Computed values

crystal & symmetry & system & method & remark & result \\
\hline
NiCu3Al6 & P3m1, no. 156 & - & PET-OMat-S (machine-learned potential) & - & energy of formation -0.31 eV/atom \\
RbKSe5 & Cm, no. 8 & - & PET-OMat-S (machine-learned potential) & - & lowest optical phonon at the zone centre (negative if imaginary) 37.02 cm⁻¹ \\
InGa5As3Sb3 & P1, no. 1 & Hg-on-Ga substitution (Hg_Ga) (site 4 of 5), 1 of 20 replaced & MACE-MPA-0+D3(BJ) (machine-learned potential) & - & substitution energy 0.73 eV \\
LiLa2FeO6 & R-3, no. 148 & Pt-on-Li substitution (Pt_Li), 1 of 4 replaced & vdW-DF-cx & not the ground state; doubtful: it includes the strain energy of another functional's geometry & substitution energy 4.04 eV \\
PtSeTe (11-20) surface & P3m1, no. 156 & 3.9 Å slab & DFT-PBEsol & - & surface energy 0.72 J/m2 \\
RuIr (110) surface & I41/amd, no. 141 & 8.1 Å slab & DFT-PBEsol & - & work function 4.62 eV \\
Nb2Au & - & (100) film, about 8 Å thick, with Ta for the outermost Nb & DFT-PBEsol & - & work function 3.94 eV \\
LaPdSn & P-62m, no. 189 & - & hybrid DFT (HSE06) & - & calculated band gap 0.00 eV \\